Relaxed structures from a DFT study of cleavage through a sheet of Si on N sites in the (100) plane of TiN (Fm-3m); 2.79 Si per nm² or 1 per 4 primitive cells of the plane, neutral cell, cut between atomic planes 2.12 Å apart, with Ti and N outermost on both sides

They can include metastable forms, forms that only their symmetry keeps from distorting, and reference structures, such as a clean host or a free molecule. Many lattices were held, and may come from another functional. Learned potentials proposed many of the starting structures, and made any amorphous part.

A slab (23 N, 1 Si and 24 Ti atoms), relaxed in r2SCAN with the first 16 atoms held:
48
Lattice="5.9841 0 0 0 5.9841 0 0 0 23.1" pbc="T T F"
Ti 0.001 0 10.481
Ti 2.993 0 10.481
N 1.497 1.496 10.481
N 4.489 1.496 10.481
Ti 0.001 2.992 10.481
Ti 2.993 2.992 10.481
N 1.497 4.488 10.481
N 4.489 4.488 10.481
N 0.001 0 12.597
N 2.993 0 12.597
Ti 1.497 1.496 12.597
Ti 4.489 1.496 12.597
N 0.001 2.992 12.597
N 2.993 2.992 12.597
Ti 1.497 4.488 12.597
Ti 4.489 4.488 12.597
N 1.496 1.496 6.204
N 4.489 1.496 6.204
N 1.496 4.487 6.204
N 4.489 4.487 6.204
Ti 0.001 0 6.366
Ti 2.993 0 6.374
Ti 0.001 2.992 6.371
Ti 2.993 2.992 6.366
N 0.001 0 8.355
N 2.993 0 8.365
Ti 1.497 1.495 8.376
Ti 4.488 1.495 8.376
N 0.001 2.992 8.366
N 2.993 2.992 8.355
Ti 1.497 4.488 8.376
Ti 4.488 4.488 8.376
Ti 0.001 0 14.7
Ti 2.993 0 14.662
N 1.495 1.497 14.736
N 4.49 1.497 14.736
Ti 0.001 2.992 14.652
Ti 2.993 2.992 14.7
N 1.495 4.486 14.736
N 4.49 4.486 14.736
N 0.001 0 16.771
Ti 1.546 1.446 16.762
Ti 4.439 1.446 16.762
N 2.993 2.992 16.771
Ti 1.546 4.537 16.762
Ti 4.439 4.537 16.762
N 2.993 0 16.938
Si 0.001 2.992 17.993

A periodic cell of the crystal with a sheet of the guest (Ti24SiN23), relaxed in r2SCAN:
{"group": "P4/mmm", "cell": {"a": 5.984, "c": 12.894}, "sites": [["N", "1d", 0.5, 0.5, 0.5], ["N", "2e", 0, 0.5, 0.5], ["N", "2g", 0, 0, 0.1614], ["N", "2h", 0.5, 0.5, 0.1648], ["N", "4i", 0, 0.5, 0.1656], ["N", "4j", 0.2508, 0.2508, 0], ["N", "8r", 0.2518, 0.2518, 0.3302], ["Si", "1b", 0, 0, 0.5], ["Ti", "1a", 0, 0, 0], ["Ti", "1c", 0.5, 0.5, 0], ["Ti", "2f", 0, 0.5, 0], ["Ti", "2g", 0, 0, 0.3202], ["Ti", "2h", 0.5, 0.5, 0.3304], ["Ti", "4i", 0, 0.5, 0.3309], ["Ti", "4k", 0.2656, 0.2656, 0.5], ["Ti", "8r", 0.2501, 0.2501, 0.1648]]}
